Formula	System	Functional	Remark	Mean scandium–ligand distance [Å]	Minimum bond length around Sc [Å]	Effective coordination number of Sc	max. Sc displacement from ideal site [Å]	max. O displacement from ideal site [Å]
perovskite-phase SrTiO₃ with Bi occupying 1 of the Sr sites and Sc occupying 1 of the Ti sites in 8 formula units	one quasi-random cell, stress-free, space group R3	r2SCAN+rVV10	not checked against measurements	2.060	2.016	5.9	0.13	0.35